Calculated properties

We ran rev-vdW-DF2 on the reaction EtCpH* → (EtCp)* + H* on Al-terminated RuAl(100) (EtCpH: 1-ethylcyclopentadiene) and found that its C-H distance in the transition state (breaking bond) is 1.69 Å, its magnitude of the transition state's imaginary frequency (rigid slab) is 628 cm-1, its net Bader charge on the adsorbate in the transition state is -1.56 e and its zero-point correction to the forward barrier is -0.12 eV.

When the reaction N-H* + SiH(NMe2)3 → N-Si(NMe2)3* + H2 (first ligand exchange) on (0001) surface of β-Si<sub>3</sub>N<sub>4</sub> covered by 6.0 NH<sub>2</sub> and 6.0 NH per nm² (1.50 nm² cell) is calculated with ωB97M-V//r²SCAN+rVV10 (remark: r2SCAN+rVV10 missed its lab check on barriers), the activation barrier (from the adsorbed state) is 2.15 eV, the transition-state energy (relative to the separated reactants) is 1.46 eV and the reverse barrier (from the adsorbed products) is 1.73 eV.